Calculations on cubic Mn₃Ga (space group Fm3̄m, cubic) with PBE (remark: not the ground state) yield a cell parameter a of 5.751 Å. In the lab, Mn3Ga (D0_3, Fm-3m) shows a = 5.91 Å (cubic, out-of-plane parameter, film on V (001)).
With PBEsol, we obtain for FeNi3Si2 (space group Amm2) a ΔEf of -0.42 eV atom⁻¹.
With r2SCAN+D3(BJ), we obtain for a sheet of Ca2CuO2Br2 (space group I4/mmm) (2 layers) a cleavage energy Ecl of 0.33 J/m².
Calculations on boron incorporated on the carbon sublattice (next to 3 Si and 1 Sn) in monoclinic GeSiCSn (space group Pm, monoclinic) (16.7% B doping) with PBE yield a near-Fermi-level density of states (DOS, window half-width ≈ 0.4 eV) of 0.094 states/eV per atom.